First-principles data

formula  space group  case  theory  remark  result
tetragonal Sr2MnAsO6  I4/m, No. 87  neutral Mn-site vacancy, 40-atom cell  WC  -  net spin magnetisation per cell 9 μ_B; maximum atom-resolved spin moment 2.678 μ_B
monoclinic TiS3  P2_1/m, No. 11  Cr substitutional on S (site 3 of 3), 1 in 24  r2SCAN+rVV10  -  net spin magnetisation per cell 4 μ_B; maximum atom-resolved spin moment 3.062 μ_B
rhombohedral LiLuC2O6  R-3, No. 148  Zn substitutional on Li, 1 in 4  r²SCAN  doubtful  net spin magnetisation per cell 0.407 μ_B; maximum atom-resolved spin moment 0.019 μ_B
monoclinic NaHClBr  Cm, No. 8  Te substitutional on Br, 1 in 9  GGA-PBEsol  -  net spin magnetisation per cell 1.003 μ_B; maximum atom-resolved spin moment 0.425 μ_B
monoclinic Cd4Zn2Se5Te  Cm, No. 8  neutral Zn-site vacancy (next to 3 Se and 1 Te), 36-atom cell  AM05  doubtful: the moment doesn't fit the electron count, so bands are partly filled on this k-mesh  net spin magnetisation per cell 1.074 μ_B; maximum atom-resolved spin moment 0.406 μ_B
NbW2ReSe8  Imm2  neutral Re-on-Se antisite (site 1 of 4), 24-atom cell  OFR2  -  net spin magnetisation per cell 2.998 μ_B; maximum atom-resolved spin moment 2.271 μ_B
InGaO3 II  -  Re substitutional on Ga, 25% Re  r²SCAN  doubtful: the moment doesn't fit the electron count, so bands are partly filled on this k-mesh  net spin magnetisation per cell 1.102 μ_B; maximum atom-resolved spin moment 0.920 μ_B
tetragonal FeBiO4  I4_1md, No. 109  neutral antisite Bi on the Fe sublattice, 36-atom cell  HSEsol  doubtful: the cells may be in different spin or electronic states, so their differences needn't come from the stated change  net spin magnetisation per cell 16.08 μ_B; maximum atom-resolved spin moment 4.062 μ_B
cubic In2Ge2O7  -  Ni substitutional on In, 1 in 8  r²SCAN  -  net spin magnetisation per cell 3 μ_B; maximum atom-resolved spin moment 1.906 μ_B
tetragonal MnPd14Ga  P4/mmm, No. 123  neutral Pd-site vacancy (site 4 of 5), 32-atom cell  GGA-PBEsol  doubtful  net spin magnetisation per cell 9.578 μ_B
orthorhombic Mg2GeO4  Pbam, No. 55  neutral Mg-site vacancy, 28-atom cell  WC  -  net spin magnetisation per cell 2 μ_B; maximum atom-resolved spin moment 0.589 μ_B
pyrite-type PdN2  Pa-3  F substituting for N, 1 in 32  r²SCAN  -  net spin magnetisation per cell 1.995 μ_B; maximum atom-resolved spin moment 0.820 μ_B